We ran RPBE ΔSCF on r2SCAN+rVV10 geometries on a C atom (bonded to O and W, and to 2 Si and Co of the surface) of intact adsorbed W(CO)6 on adsorbate-free (111) surface of CoSi2 with Si/Co/Si as its top three atomic layers (coverage 0.91 per nm²) (remark: its lab check passed, but had no case like this; partly dissociated, with a bond stretched by over 18%; at best metastable, as a reacted form is lower) and found that its C 1s core-level binding energy (CLBE, Fermi-level reference, aligned to one measured peak) is 284.63 eV.
When a C atom (in C3H9Si; bonded to 3 H and Si; one of 3 alike) of the adsorbed product of the step N-H* + SiMe3Cl → N-SiMe3* + HCl on (0001) surface of β-Si3N4 with NH2 and NH coverages of 6.0 and 6.0 nm⁻² (coverage 0.67 per nm²) is calculated with PBEsol ΔSCF on r2SCAN+rVV10 geometries (remark: its lab check passed, but had no case like this; the product may have lower forms), the C 1s XPS peak position on a binding-energy scale zeroed at the adsorbate-free surface's vacuum level and calibrated with one measured line is 288.47 eV.
When a C atom (in C2F3O2; bonded to 3 F and C) of reacted CF3COOH (split into C2F3O2 (on Hf) and H (on O)) on amorphous HfO2 surface at a coverage of 6.7 OH per nm² (coverage 0.84 per nm²) is calculated with r2SCAN ΔSCF on r2SCAN+rVV10 geometries (remark: its lab check passed, but had no case like this; one small patch, and a learned potential made the glass; other products may be lower), the C 1s XPS peak position on a binding-energy scale zeroed at the adsorbate-free surface's vacuum level and calibrated with one measured line is 297.33 eV.
We ran r2SCAN ΔSCF on r2SCAN+rVV10 geometries on a C atom (bonded to 3 H and N; one of 4 alike) of intact adsorbed W(NtBu)2(NMe2)2 on bare, unpassivated (0001) surface of the α polymorph of Al2O3 (coverage 0.73 per nm²) (remark: its lab check passed, but had no case like this) and found that its C 1s XPS peak position on a binding-energy scale zeroed at the adsorbate-free surface's vacuum level and calibrated with one measured line is 290.84 eV.
When a C atom (in C9H9O3Ru; bonded to 2 H, C and Ru; C-C 1.43 Å, C-Ru 2.23 Å) of the adsorbed product of the step Ru(dmbd)(CO)3 → C9H9O3Ru* + H* (Ru(dmbd)(CO)3 dissociates at a C-H bond of one of the diene's methyls; dmbd = 2,3-dimethylbutadiene) on Ru(0001) with one hcp-bound O atom per four top-layer Ru atoms (2×2 periodicity) (coverage 0.99 per nm²) is calculated with PBEsol ΔSCF on r2SCAN+rVV10 geometries (remark: its lab check passed, but had no case like this; the product may have lower forms), the C 1s core-level binding energy (CLBE, Fermi-level reference, aligned to one measured peak) is 283.51 eV.
When a C atom (in a molecule with no bond to the surface; bonded to 3 H and N; one of 6 alike) of intact adsorbed ZrCp(NMe2)3 on CH3-functionalized a-SiO2 with 4.1 Si-CH3 sites per nm² (coverage 0.69 per nm²) is calculated with r2SCAN ΔSCF on r2SCAN+rVV10 geometries (remark: its lab check passed, but had no case like this; one small patch, and a learned potential made the glass), the C 1s XPS peak position on a binding-energy scale zeroed at the adsorbate-free surface's vacuum level and calibrated with one measured line is 289.92 eV.
When a C atom (in C6H19AlN3; bonded to 3 H and N; C-N 1.48 Å; one of 2 alike) of reacted Al(NMe2)3 (turned into C6H19AlN3 (with H from the slab, on Si)) on 2×1-reconstructed Si(100) slab with both atoms of every dimer singly H-terminated (coverage 0.85 per nm²) is calculated with r2SCAN ΔSCF on r2SCAN+rVV10 geometries (remark: its lab check passed, but had no case like this; other products may be lower), the C 1s XPS peak position on a binding-energy scale zeroed at the adsorbate-free surface's vacuum level and calibrated with one measured line is 290.95 eV.
We ran r2SCAN ΔSCF on r2SCAN+rVV10 geometries on a C atom (in CO; bonded to O, and to Ni of the surface) of reacted Ni(CO)4 (split into C3NiO3 (on Ni and Si) and CO (on Ni)) on bare, unpassivated NiSi(010) (space group No. 62, Pnma setting, b shortest) (coverage 0.89 per nm²) (remark: its lab check passed, but had no case like this; the thin slab distorts; the surface is metastable, as it has a lower form; other products may be lower) and found that its C 1s core-level binding energy (CLBE, Fermi-level reference, aligned to one measured peak) is 286.22 eV.
We ran PBEsol ΔSCF on r2SCAN+rVV10 geometries on a C atom (in CHF2; bonded to H and 2 F, and to N of the surface) of reacted CF2 (turned into CHF2 (with H from the slab, on N)) on AlN(0001) with NH2 (θ = 3/4) and NH3 (θ = 1/4) coadsorbed on separate top-layer Al atoms (coverage 1.00 per nm²) (remark: its lab check passed, but had no case like this; the slab has an unscreened polarization field; the slab's own field lowers the top's lines by roughly 0.55 eV against the substrate's; other products may be lower) and found that its C 1s XPS peak position on a binding-energy scale zeroed at the adsorbate-free surface's vacuum level and calibrated with one measured line is 293.56 eV.
When the mean line of the regular C atoms inside the diamond in a stack of SiO2 on diamond(111) is calculated with r2SCAN ΔSCF on HSE06 geometries (remark: one small model of the interface), the core-level C 1s binding energy (from the valence band maximum of diamond, calibrated to one measured line) is 284.87 eV.
When a C atom (bonded to 3 H and C, and to Ru of the surface) of intact adsorbed acetylacetone (enol) on clean RuAl(110) (coverage 1.00 per nm²) is calculated with PBEsol ΔSCF on r2SCAN+rVV10 geometries (remark: its lab check passed, but had no case like this), the C 1s core-level binding energy (CLBE, Fermi-level reference, aligned to one measured peak) is 285.03 eV.
We ran r2SCAN ΔSCF on r2SCAN+rVV10 geometries on a C atom (in CH3; bonded to 3 H, and to 3 Mo of the surface; one of 2 alike) of reacted GaMe3 (split into CH3Ga (on Mo) and 2 × CH3 (on Mo)) on bare Mo(110) (coverage 0.89 per nm²) (remark: its lab check passed, but had no case like this; other products may be lower) and found that its C 1s core-level binding energy (CLBE, Fermi-level reference, aligned to one measured peak) is 284.12 eV.
We ran RPBE ΔSCF on r2SCAN+rVV10 geometries on a C atom (bonded to 2 H, C and Al, and to Ti of the surface) of intact adsorbed AlEt3 on clean C54-TiSi2(001) (coverage 0.64 per nm²) (remark: its lab check passed, but had no case like this; the thin slab distorts; the surface is metastable, as it has a lower form) and found that its C 1s core-level binding energy (CLBE, Fermi-level reference, aligned to one measured peak) is 284.06 eV.
When a C atom (in C3H5O; bonded to O and C, and to O of the surface) of reacted EtCOOH (split into C3H5O (on Ir and O) and OH (on Ir)) on Ir(111) with a quarter monolayer of O adsorbed at fcc hollows in a (2×2) pattern (coverage 0.98 per nm²) is calculated with r2SCAN ΔSCF on r2SCAN+rVV10 geometries (remark: its lab check passed, but had no case like this; other products may be lower), the C 1s core-level binding energy (CLBE, Fermi-level reference, aligned to one measured peak) is 286.95 eV.
We ran PBEsol ΔSCF on r2SCAN+rVV10 geometries on a C atom (bonded to 2 H and 2 C; 2.9 Å above the adsorbate-free surface's top heavy atom) of intact adsorbed butanal on clean TiN(100) (coverage 0.86 per nm²) (remark: its lab check passed, but had no case like this; the hole is probably overscreened in this small cell) and found that its C 1s core-level binding energy (CLBE, Fermi-level reference, aligned to one measured peak) is 285.44 eV.
When a C atom (bonded to 3 H and N; one of 2 alike) of gaseous (dimethylamino)silane (SiH3(NMe2)) (isolated molecule) is calculated with HSE06 ΔSCF on r2SCAN+rVV10 geometries, the C 1s core ionization energy (vacuum-level reference, calibrated using one measured peak) is 291.55 eV and the C 1s binding energy shift relative to C bonded to 4 H in gas-phase CH4 is 0.71 eV.
When a C atom (bonded to H and 2 C, and to 3 Rh of the surface) of intact adsorbed MgCp2 on pristine Rh(111) (coverage 1.01 per nm²) is calculated with PBEsol ΔSCF on r2SCAN+rVV10 geometries (remark: its lab check passed, but had no case like this; partly dissociated, with a bond stretched by over 18%; at best metastable, as a reacted form is lower), the C 1s core-level binding energy (CLBE, Fermi-level reference, aligned to one measured peak) is 284.57 eV.
We ran RPBE ΔSCF on r2SCAN+rVV10 geometries on a C atom (in C4H10Ga; bonded to 2 H, C and Ga; one of 2 alike) of reacted GaEt3 (split into C4H10Ga (on Al and Ni) and C2H5 (on Al and Ni)) on clean NiAl(110) (coverage 1.08 per nm²) (remark: its lab check passed, but had no case like this; other products may be lower) and found that its C 1s core-level binding energy (CLBE, Fermi-level reference, aligned to one measured peak) is 283.44 eV.
When a C atom (bonded to 3 C and As) of gaseous (tert-butyl)arsine (AsH2(tBu)) (isolated molecule) is calculated with RPBE ΔSCF on r2SCAN+rVV10 geometries (remark: its lab check passed, but lacked some of these elements), the C 1s core ionization energy (vacuum-level reference, calibrated using one measured peak) is 290.56 eV and the C 1s binding energy shift relative to C bonded to 4 H in gas-phase CH4 is -0.28 eV.
When a C atom (bonded to 3 H and C; one of 4 alike) of gaseous tetraethyltin (SnEt4) (isolated molecule) is calculated with RPBE ΔSCF on r2SCAN+rVV10 geometries, the C 1s core ionization energy (vacuum-level reference, calibrated using one measured peak) is 290.30 eV and the C 1s binding energy shift relative to C bonded to 4 H in gas-phase CH4 is -0.54 eV.
We ran HSE06 ΔSCF on r2SCAN+rVV10 geometries on a C atom (in C8H25N4Zr; bonded to 3 H and N; one of 8 alike) of reacted Zr(NMe2)4 (turned into C8H25N4Zr (with H from the slab, on Ga and O)) on amorphous InGaZnO4 surface at a coverage of 6.9 OH per nm² (coverage 0.86 per nm²) (remark: its lab check passed, but had no case like this; one small patch, and a learned potential made the glass; the surface is metastable, as it has a lower form; other products may be lower) and found that its C 1s XPS peak position on a binding-energy scale zeroed at the adsorbate-free surface's vacuum level and calibrated with one measured line is 290.44 eV.
When a C atom (bonded to O and 2 C; one of 2 alike) of intact adsorbed acetylacetone (enol) on pristine Cu(111) (coverage 1.14 per nm²) is calculated with RPBE ΔSCF on r2SCAN+rVV10 geometries (remark: its lab check passed, but had no case like this), the C 1s core-level binding energy (CLBE, Fermi-level reference, aligned to one measured peak) is 285.69 eV.
We ran RPBE ΔSCF on r2SCAN+rVV10 geometries on a C atom (bonded to N and 3 C; C-N 1.46 Å, C-C 1.53 to 1.54 Å) of gaseous N,N'-di-tert-butylacetamidine (HtBu-amd) (isolated molecule) and found that its C 1s core ionization energy (vacuum-level reference, calibrated using one measured peak) is 290.85 eV and its C 1s binding energy shift relative to C bonded to 4 H in gas-phase CH4 is 0.01 eV.